r2SCAN-D4//ωB97X-D3(BJ) run on gas-phase dissociative electron attachment e⁻ + SiCl(NMe2) → Si(NMe2) + Cl⁻ (remark: not checked against measurements) finished: thermodynamic threshold energy at 0 K = 0.89 eV
r2SCAN-D4//ωB97X-D3(BJ) run on gas-phase dissociative electron attachment e⁻ + MoO2(acac) → MoO(acac)⁻ + O, acac: acetylacetonato (remark: not checked against measurements) finished: thermodynamic threshold energy at 0 K = 5.59 eV
B2GP-PLYP-D3(BJ)//ωB97X-D3(BJ) run on gas-phase dissociative electron attachment e⁻ + GaMe2(GeH3) → GaMe(GeH3)⁻ + CH3 (remark: not checked against measurements) finished: thermodynamic threshold energy at 0 K = 1.57 eV
ωB97M-V//ωB97X-D3(BJ) run on gas-phase dissociative electron attachment e⁻ + Mo(NtBu)2H → Mo(NtBu)H⁻ + NtBu (remark: not checked against measurements; a ground state's spin is unsure) finished: thermodynamic threshold energy at 0 K = 3.77 eV
B2GP-PLYP-D3(BJ)//ωB97X-D3(BJ) run on electron-induced loss of a singly charged bromine cation from gas-phase GeHBr2 leaving neutral GeHBr and 2 free electrons (remark: not checked against measurements) finished: thermodynamic threshold energy at 0 K = 13.71 eV
CCSD(T)//ωB97X-D3(BJ) run on dissociative electron attachment to gas-phase CHFBrI yielding Br⁻ and CHFI (remark: not checked against measurements) finished: thermodynamic threshold energy at 0 K = -0.54 eV
ωB97M-V//ωB97X-D3(BJ) run on the gas-phase dissociative electron attachment e⁻ + SeCl2 → SeCl + Cl⁻ (remark: not checked against measurements) finished: thermodynamic threshold energy at 0 K = -1.13 eV
PBE0-D3(BJ)//ωB97X-D3(BJ) run on gas-phase dissociative electron attachment e⁻ + MoCl4(PMe3) → MoCl4⁻ + PMe3 (remark: not checked against measurements) finished: thermodynamic threshold energy at 0 K = -1.17 eV
r2SCAN-D4//ωB97X-D3(BJ) run on gas-phase dissociative electron attachment e⁻ + SiH(NsBu2) → Si(NsBu2) + H⁻ (remark: not checked against measurements) finished: thermodynamic threshold energy at 0 K = 2.41 eV
r2SCAN-D4//ωB97X-D3(BJ) run on gas-phase negative ion formation via e⁻ + BHI2 → BI2⁻ + H (remark: not checked against measurements) finished: thermodynamic threshold energy at 0 K = 2.40 eV
CCSD(T)//ωB97X-D3(BJ) run on gas-phase negative ion formation via e⁻ + CoF2(NH2) → CoF(NH2)⁻ + F (remark: not checked against measurements; spin-contaminated) finished: thermodynamic threshold energy at 0 K = 2.10 eV
CCSD(T)//ωB97X-D3(BJ) run on the gas-phase dissociative ionization e⁻ + EtSH → CH2SH + CH3⁺ + 2 e⁻, parent molecule: ethanethiol (remark: not checked against measurements) finished: thermodynamic threshold energy at 0 K = 13.33 eV
PBE0-D3(BJ)//ωB97X-D3(BJ) run on the gas-phase ion-pair formation e⁻ + SnMe3(OSiMe3) → SnMe3⁺ + OSiMe3⁻ + e⁻ (remark: not checked against measurements) finished: thermodynamic threshold energy at 0 K = 7.73 eV
r2SCAN-D4//ωB97X-D3(BJ) run on gas-phase dissociative ionization e⁻ + AlMe(O2CH) → AlMe⁺ + O2CH + 2 e⁻ (remark: not checked against measurements) finished: thermodynamic threshold energy at 0 K = 11.80 eV
PBE0-D3(BJ)//ωB97X-D3(BJ) run on the gas-phase dissociative electron attachment e⁻ + SiH2(C2H4) → SiH(C2H4)⁻ + H (remark: not checked against measurements) finished: thermodynamic threshold energy at 0 K = 2.14 eV
r2SCAN-D4//ωB97X-D3(BJ) run on gas-phase DEA pathway from CF3CHFCF3 to the fragment anion CF3⁻ and its neutral counterpart CF3CHF, parent molecule: 1,1,1,2,3,3,3-heptafluoropropane (remark: not checked against measurements) finished: thermodynamic threshold energy at 0 K = 2.09 eV